{"compound": "TmPt2Al", "space_group": "Fm-3m", "method": "r²SCAN", "remark": "4f moments left out", "magnetization M [μ_B/atom]": 0.00}
{"compound": "HgPd2Se3", "space_group": "P-3m1", "method": "r2SCAN+rVV10", "magnetization M [μ_B/atom]": 0.00}
{"compound": "TiNbSbO6", "space_group": "P21/c", "method": "r²SCAN", "magnetization M [μ_B/atom]": 0.00}
{"compound": "KNbS2", "space_group": "P63/mmc", "method": "HSE06", "magnetization M [μ_B/atom]": 0.00}
{"compound": "La3TaSb5", "space_group": "P63/mcm", "method": "r2SCAN+rVV10", "magnetization M [μ_B/atom]": 0.00}
{"compound": "AgS2", "space_group": "Pa-3", "method": "r²SCAN", "magnetization M [μ_B/atom]": 0.00}
{"compound": "Cs2HfCl6 (cesium hexachlorohafnate)", "space_group": "P-3m1", "method": "r²SCAN", "magnetization M [μ_B/atom]": 0.00}
{"compound": "ThHg2", "space_group": "P6/mmm", "method": "GGA-PBEsol", "magnetization M [μ_B/atom]": 0.00}
{"compound": "InSnSe", "space_group": "R-3m", "method": "r2SCAN+rVV10", "magnetization M [μ_B/atom]": 0.00}
{"compound": "Tl4V2O6(OH)2·H2O", "space_group": "C2", "method": "r2SCAN+rVV10", "magnetization M [μ_B/atom]": 0.00}
{"compound": "BeGa4As4Te", "space_group": "R3m", "method": "r²SCAN", "magnetization M [μ_B/atom]": 0.00}
{"compound": "strontiofluorite (strontium fluoride)", "method": "r²SCAN", "magnetization M [μ_B/atom]": 0.00}
{"compound": "BiCuO2", "space_group": "R-3m", "method": "HSE06", "magnetization M [μ_B/atom]": 0.00}
{"compound": "OsSbTe", "space_group": "P21/c", "method": "r2SCAN+rVV10", "magnetization M [μ_B/atom]": 0.00}
{"compound": "ZnSi(BO3)2", "space_group": "R-3", "method": "HSE06", "magnetization M [μ_B/atom]": 0.00}
{"compound": "Zr(SCN)2S", "space_group": "P-1", "method": "r2SCAN+rVV10", "magnetization M [μ_B/atom]": 0.00}
{"compound": "Ag3TaTe4", "space_group": "P-43m", "method": "r2SCAN+rVV10", "magnetization M [μ_B/atom]": 0.00}
{"compound": "SrPb2O3", "space_group": "P213", "method": "r²SCAN", "magnetization M [μ_B/atom]": 0.00}
{"compound": "CaTc2P2", "space_group": "I4/mmm", "method": "r²SCAN", "magnetization M [μ_B/atom]": 0.00}
{"compound": "Na2AgAsI6", "space_group": "R-3", "method": "r²SCAN", "magnetization M [μ_B/atom]": 0.00}
{"compound": "LaSbO2Cl2", "space_group": "Cm", "method": "r²SCAN", "magnetization M [μ_B/atom]": 0.00}
{"compound": "AuGa8", "space_group": "I4/mmm", "method": "GGA-PBEsol", "magnetization M [μ_B/atom]": 0.00}
{"compound": "CsNa2BP2", "space_group": "I4/mmm", "method": "r2SCAN+rVV10", "magnetization M [μ_B/atom]": 0.00}
{"compound": "NaNbO2(OH)2", "space_group": "Pc", "method": "r²SCAN", "magnetization M [μ_B/atom]": 0.00}
{"compound": "Li2BeB", "space_group": "P21/m", "method": "GGA-PBE", "magnetization M [μ_B/atom]": 0.00}
{"compound": "AuICl2", "space_group": "C2/m", "method": "r2SCAN+D4", "magnetization M [μ_B/atom]": 0.00}
{"compound": "Ti3Si", "space_group": "P63/mmc", "method": "r²SCAN", "magnetization M [μ_B/atom]": 0.00}
{"compound": "Cs2BiSb", "space_group": "P212121", "method": "r2SCAN+rVV10", "magnetization M [μ_B/atom]": 0.00}
{"compound": "Ca2SnS4", "space_group": "Ama2", "method": "r2SCAN+rVV10", "magnetization M [μ_B/atom]": 0.00}
{"compound": "ZrNi3B2", "space_group": "P6/mmm", "method": "r²SCAN", "magnetization M [μ_B/atom]": 0.25}
{"compound": "NbOSBr", "space_group": "C2/m", "method": "r2SCAN+rVV10", "magnetization M [μ_B/atom]": 0.00}
{"compound": "Chevrel phase HoMo6Se8", "method": "r2SCAN+rVV10", "remark": "4f moments left out", "magnetization M [μ_B/atom]": 0.00}